At the MS-PBEl level, Si substituting for Cu in CaCuO2 (P4/mmm) (1 in 8) shows a density of electronic states g(E) within roughly 0.4 eV on either side of the Fermi level of 0.196 states/eV per atom.